Computed values

the dissociation of adsorbed SiHCH3 into adsorbed CH3 and SiH on the Si-terminated (112) surface of tetragonal MoSi2 was studied in harmonic transition-state theory on RPBE//rev-vdW-DF2, where its decadic logarithm of the forward rate coefficient in s⁻¹ at 200 °C equals 1.3, its decadic logarithm of the forward rate coefficient in s⁻¹ at 300 °C equals 3.2 and its decadic logarithm of the forward rate coefficient in s⁻¹ at 400 °C equals 4.6.
A surface O atom (bonded to Si, and to Hf of the adsorbate; 0.2 Å above the adsorbate-free surface's top heavy atom) beside the adsorbed product of the step O-H* + Hf(MeCp)2Me(OMe) → O-Hf(MeCp)2Me* + MeOH on (101) surface of α-cristobalite SiO2 with a single-silanol density of 4.9 nm⁻² (coverage = 0.61/nm2) was studied in r²SCAN+rVV10 (remark: the product may have lower forms), where its length of the O–Si bond equals 1.60 angstrom and its bond length between surface O and adsorbate Hf equals 2.00 angstrom.
the ligand detachment step from Zn(C2H5)(hfac)* to Zn(C2H5)* + hfac* at the Ru(0001) surface (hfac: hexafluoroacetylacetonate) was studied in harmonic transition-state theory on optB88-vdW//rev-vdW-DF2 (remark: the same calculation in rev-vdW-DF2 missed its lab check on barriers; the saddle has no imaginary mode on a rigid slab), where its decadic logarithm of the forward rate coefficient in s⁻¹ at 200 °C equals 12.0, its decadic logarithm of the forward rate coefficient in s⁻¹ at 300 °C equals 12.2, its decadic logarithm of the forward rate coefficient in s⁻¹ at 400 °C equals 12.4, its log10(k_rev/s⁻¹) at 300 °C, per site at unit coverages equals 11.4 and its common logarithm of the reaction probability per molecule striking the surface from the gas at 300 °C equals 0.0.
wurtzite GaN co-doped with Zn (16.7% of cation sites) and Ti (16.7% of cation sites) (film orientation (0001), 0% biaxial strain, Ga32Zn8Ti8N48 simulation cell, one quasi-random structure) was studied in r²SCAN+rVV10 (remark: not checked against measurements), where its electromechanical coupling coefficient k_t² equals 2.5 %.
Within r²SCAN+rVV10, β-Si3N4(0001) with 6.0 NH2 and 6.0 NH per nm², after adsorbing 2.7 HF per nm² (1.50 nm² cell) is found to have a mean QTAIM (Bader) atomic charge of added H bonded to 1 N of 0.40 e and an average H–N distance for added H with 1 bonded N neighbours of 1.019 angstrom.
the transition state of the gas-phase oxidative addition Ru(tmm)(CO)2 + SiH2Cl2 → Ru(SiH2Cl)(tmm)Cl(CO)2 (singlet path; tmm: trimethylenemethane) was studied in ωB97X-D3(BJ), where its imaginary-mode wavenumber (magnitude) equals 98 1/cm, its C–Si bond length (additional bond between the reactants) equals 2.78 angstrom, its C-Si Mayer bond order (extra bond between the reactants) equals 0.18 and its Hirshfeld fragment charge (first reactant) equals 0.11 e.
Within r²SCAN on HSE06 geometries, a pair made of an aluminum-on-silicon substitution and a carbon vacancy in 4H-carborundum (4H polytype, charge -2, spin 1/2, on the hexagonal site of Si and the quasi-cubic site of C, about Cs symmetry, nucleus: Si with 3 C at 1.90 to 1.94 Å, with the most spin, mean of 2 alike) (remark: the isotropic part lacks core polarization) is found to have a ²⁹Si isotropic hyperfine coupling constant of -358 MHz and a silicon-29 dipolar hyperfine coupling constant (A∥ − A_iso)/2 of -30.3 MHz.
tetragonal (P42/nmc) ZrO2 with Ti on 18.8% of the cation sites (stress-free, one quasi-random Zr26Ti6O64 cell) was studied in r²SCAN+rVV10 (remark: the tetragonal cell is distorted, and is tetragonal only on average), where its mean q_B(Ti) equals 2.35 e, its mean q_B(Zr) equals 2.69 e and its mean q_B(O) equals -1.31 e.
SiMe3(OMe) adsorbed on bare cubic TaN(100), distorted (coverage 0.65 per nm², reacted: split into SiC3H9 (on N) and CH3O (on Ta), 1 Si-O bond opened) was studied in rev-vdW-DF2 (remark: the same calculation in r2SCAN+rVV10 missed its lab check; the thin slab distorts; the surface is metastable, as it has a lower form; other products may be lower), where its reactive adsorption energy from the gas (negative if exothermic) equals -1.35 eV.
the reaction Al(CH3)3* → Al(CH3)2* + CH3* on Al/Ni-terminated NiAl(110) precovered with 0.6 iPr-amd per nm² (1.64 nm² cell, iPr-amd: N,N'-diisopropylacetamidinate) was studied in RPBE//rev-vdW-DF2 (remark: the clean surface's cell may differ in width), where its change in transition-state energy from the clean surface, with both energies relative to the gas equals 0.17 eV.
Within harmonic transition-state theory on r²SCAN+rVV10//rev-vdW-DF2, HCOOH* → COOH* + H* on Rh(111) (remark: the same calculation in rev-vdW-DF2 missed its lab check on barriers; the saddle is mainly another motion than the bond's breaking; the slab's lower magnetic state isn't used) is found to have a decadic logarithm of the forward rate coefficient in s⁻¹ at 200 °C of 8.8, a decadic logarithm of the forward rate coefficient in s⁻¹ at 300 °C of 9.5, a decadic logarithm of the forward rate coefficient in s⁻¹ at 400 °C of 9.9, a log10(k_rev/s⁻¹) at 300 °C, per site at unit coverages of 2.7 and a common logarithm of the reaction probability per molecule striking the surface from the gas at 300 °C of 0.0.
MoCl5 adsorbed on a full inhibitor layer of trichloro(propyl)silane (bound by Si(nPr)Cl3 + H* → SiC3H7Cl2* + HCl; 2.7 per nm²) on amorphous Al2O3 with 7.2 OH per nm² (1.11 nm² cell) was studied in r²SCAN+rVV10 (remark: not checked against measurements; one patch of a glass that a learned potential made; the slab has a lower form), where its non-dissociative adsorption energy (negative if bound) equals -0.83 eV.
A surface O atom (bonded to 2 Ga and Zn; 3.1 Å below the surface's top heavy atom) of pristine surface of amorphous InGaZnO4 was studied in r²SCAN+rVV10 (remark: one small patch, and a learned potential made the glass), where its smallest bond length d(O–Ga) equals 1.86 angstrom, its largest bond length d(O–Ga) equals 1.95 angstrom and its length of the O–Zn bond equals 1.89 angstrom.
Within r²SCAN+rVV10, aminated monoclinic HfO2(001), with 3.8 bridging NH2 and 3.8 bridging OH per nm², after adsorbing 1.9 HCl per nm² (1.05 nm² cell) (remark: a rebuilt layer, which a real surface needn't reach; from a provisional projection; the starting surface has a lower form) is found to have a mean ICOHP per H-N bond, added H with 1 N neighbors of -8.72 eV and a mean ICOBI per H–N bond, added H with 1 N neighbors of 0.86.
A Hf atom (bonded to 6 O at 1.97 to 2.30 Å; 2.1 Å from the defect's centre; 4.0 Å into the orthorhombic Hf0.5Zr0.5O2 from the interface) at an O vacancy (charge 0; 5.7 Å into the orthorhombic Hf0.5Zr0.5O2 from the interface) in a stack of o-Hf0.5Zr0.5O2(100)/a-SiO2 heterostructure was studied in HSE06 (remark: one small model of the interface; the alloy is an ordered stand-in), where its IAO partial charge on Hf in the ground state equals 1.32 e.
Titanium in an interstitial position in wurtzite gallium(III) nitride (space group #186) (spin magnetic moments of 0 and 1 μB in charge states +4 and +3, respectively) was studied in r2SCAN (remark: such barriers missed their lab check, and real ones can be far lower), where its Marcus electron-capture barrier, q = +4 equals 0.67 eV, its classical hole capture barrier at charge +3 from the configuration coordinate diagram equals 0.03 eV and its Marcus barrier for valence-band hole capture by the +3 charge state equals 0.03 eV.
Within transition-state theory on ωB97M-V//PBE0-D3(BJ), the gas-phase reaction Li(OtBu) → Li(OH) + Me2C=CH2 (remark: not checked against measurements) is found to have a decadic logarithm of k∞ in s⁻¹ at a temperature of 200 °C of -13.3, a decadic logarithm of k∞ in s⁻¹ at a temperature of 300 °C of -8.5 and a decadic logarithm of k∞ in s⁻¹ at a temperature of 400 °C of -5.1.
Within r²SCAN+rVV10, polar orthorhombic (Pca21) HfO2 with Ba on 3.12% of the cation sites and compensating vacancies on 1.56% of the O sites ((111) film at +1% biaxial strain, one quasi-random Hf31BaO63 cell, uniform polarization reversal with oxygen crossing the cation planes, through Pbcm) is found to have a mean anion shift relative to the cation sublattice of 0.693 angstrom and an average effective charge carried by an anion during switching of -2.05 e.
Ba-doped monoclinic ZrO2 (P21/c) with Ba on 3.12% of cation sites and charge-compensating vacancies on 1.56% of O sites (cell and ions relaxed to zero stress, single Zr31BaO63 SQS cell) was studied in LDA (remark: not checked against measurements), where its average ion-clamped dielectric constant ε_∞ equals 5.28.
An inhibitor layer of butanethiol (bound by BuSH → C4H9S* + ½ H2) on clean Pt(111) (1.67 nm² supercell, coverage of 0.6 molecules/nm²) was studied in r²SCAN+rVV10, where its work function (WF) equals 5.21 eV.
the aqueous cleavage of the Si-Si bond of SiH(GeH3)(SiH3)-SiH3 (a cluster model of SiGe) by OH⁻ (3 further explicit waters, etchant at 1 mol/L, associative path) was studied in ωB97M-V/SMD//B3LYP-D4 (remark: this method missed its lab check), where its activation free energy at 25 °C (largest rise from the reactants or any earlier minimum) equals 61.0 kJ mol⁻¹, its log₁₀(k_TST/s⁻¹) per bond (25 °C, [etchant] = 1 M) equals 2.1 and its decimal logarithm of the second-order Eyring rate coefficient per bond in dm³ mol⁻¹ s⁻¹ at 25 °C and infinite dilution equals 2.1.
Within r²SCAN + SOC, W3Ni2N (space group #213) (after r2SCAN structural relaxation) is found to have a ρ₀λ figure of merit in the constant-mean-free-path approximation of 43.0 ×10⁻¹⁶ Ω m².
the reaction Ru(dmbd)(CO)3* → Ru(CH3C(CH2)C(CH2)CH2)(CO)3* + H* on Ru/Si-terminated CsCl-type RuSi(110) (dmbd: 2,3-dimethylbutadiene) was studied in rev-vdW-DF2, where its TS C···H distance (bond cleavage) equals 1.68 angstrom, its magnitude of the TS imaginary frequency with the slab atoms held fixed equals 732 1/cm, its Bader charge on the adsorbate in the transition state (net) equals -0.14 e and its change in forward activation energy on including zero-point energy equals -0.11 eV.
Within r²SCAN-D4/SMD//B3LYP-D4, the breaking of the Si-O bond in a cluster model of SiO2, Si(OH)3-OSi(OH)3, on reaction with OH⁻ in the aqueous phase (1 further explicit water, etchant at 1 mol/L, associative path) (remark: this method missed its lab check; with so few waters the separated reactants lie too high, so the etchant seems too reactive) is found to have a G(reactant complex) − G(separated reactants) at 25 °C of -61.3 kJ mol⁻¹, a relative Gibbs energy of TS1 (Si-O formation, 25 °C, separated reactants taken as zero) of -6.9 kJ mol⁻¹, a Gibbs free energy of the intermediate (adduct) relative to the separated reactants at 25 °C of -34.0 kJ mol⁻¹, a Gibbs free energy of TS2 (Si–O bond cleavage) relative to the separated reactants at 25 °C of -14.0 kJ mol⁻¹ and a G_rel of the product complex (25 °C, reference: infinitely separated reactants) of -48.1 kJ mol⁻¹.